Computed values

PBEsol gives the (110) face of Fe2Al (I4_1/amd) (5.0 Å thick film) a total magnetic moment per atom of 1.52 μB per atom.
r2SCAN+SOC gives the (100) surface of Mg3Ag2Ga9 (C2/m) (12.0 Å film) (remark: doubtful) a density of electronic states g(E) within roughly 0.2 eV on either side of the Fermi level of 0.316 states/eV per atom.
PET-OMat-S (machine-learned potential) predicts that a Ga substitutional on Al (GaAl) (site 3 of 3) in Zn2InAl3O8 (P1) (1 in every 6 substituted) has an energy of substitution of 3.00 eV.
rVV10 predicts that a sheet of V2Sn3Se10 (C2/m) (2L) has a workfunction of 5.70 eV.